{"compound": "Ta3NbZn4", "space_group": "No. 107", "method": "PBEsol+DMFT", "maximum PM-phase persistent d-shell moment [μB]": 0.131, "max. instantaneous d moment [μB]": 1.755, "mass enhancement m*/m": 1.026}
{"compound": "PuMn2Si2", "space_group": "I4/mmm", "system": "(100) surface, 5.7 Å film", "method": "PBEsol+SOC", "remark": "doubtful: the run may have ended in a false, metastable or unconverged electronic or spin state", "net spin moment [μB/atom]": 1.5}
{"compound": "Au6Zn8Ga", "space_group": "No. 148", "method": "LDA", "N(E) within ~0.4 eV of EF [states/eV per atom]": 0.268}
{"compound": "Ta4N5", "space_group": "No. 87", "system": "iron on the tantalum site (FeTa), 1 in 16", "method": "HSE06", "remark": "doubtful: it includes the strain energy of another functional's geometry", "substitutional energy [eV]": 2.1}
{"compound": "Y2RhSi2", "space_group": "No. 127", "system": "(100)-oriented surface, 6.5 Å film", "method": "PET-MAD-S 1.6 (machine-learned potential)", "surface energy γ [J m⁻²]": 1.6}
{"compound": "Cu4ZnCdGe2S4Te4", "space_group": "No. 1", "method": "MACE-MPA-0 (machine-learned potential)", "formation energy from the elements [eV atom⁻¹]": -0.3}
{"compound": "In2F3", "space_group": "No. 12", "method": "PET-MAD-S 1.6 (machine-learned potential)", "softest optical mode frequency at q = 0 (negative if unstable) [cm⁻¹]": 42.99}
{"compound": "kesterite-type Cu2ZnSnSe4", "system": "iridium on the copper site (IrCu) (site 1 of 2), 1 in 10", "method": "SevenNet-l3i5 (machine-learned potential)", "substitutional energy [eV]": 2.3}
{"compound": "MgScPd5Pt", "space_group": "No. 24", "method": "MACE-MPA-0 (machine-learned potential)", "mean atomic volume [Å^3/atom]": 16}
{"compound": "CsICl6", "space_group": "R-3m", "system": "neutral I vacancy, 32-atom cell, from the pure elements", "method": "HSE06", "remark": "doubtful: it includes the strain energy of another functional's geometry", "E_form [eV]": 5.3}
{"compound": "Pd5BiAs", "space_group": "P4/mmm", "system": "neutral Bi-on-As antisite, 28-atom cell, from the pure elements", "method": "LDA", "E_form [eV]": 1.6}
{"compound": "Mn2Co21B6", "space_group": "No. 225", "system": "copper on the cobalt site (CuCo) (3-fold site), 1 in 21", "method": "PBEsol", "substitutional energy [eV]": 0.5}
{"compound": "MgPb6S7", "space_group": "C2/m", "method": "PBEsol", "softest optical mode frequency at q = 0 (negative if unstable) [cm⁻¹]": -98.28}
{"compound": "TaSn3S8", "space_group": "No. 10", "system": "phosphorus on the sulfur site (PS) (site 1 of 4), 1 in 16", "method": "r²SCAN-L", "N(E) within ~0.4 eV of EF [states/eV per atom]": 0.334}
{"compound": "Sc4RhAu2Ag", "space_group": "No. 166", "system": "(10-10)-oriented surface, 6.8 Å film", "method": "HISS", "theoretical band-gap energy [eV]": 0.0}
{"compound": "Cs2K2HgSb2", "space_group": "No. 166", "system": "(11-20)-oriented surface, 15.2 Å film", "method": "LDA", "theoretical band-gap energy [eV]": 0.5}